First-principles data

Within r²SCAN+rVV10, cation-deficient wurtzite ZnO with 2.08% of cation sites vacant to compensate Si on 2.08% of cation sites (stress-free, one quasi-random Zn46SiO48 cell) is found to have a mean internal parameter u of 0.3800.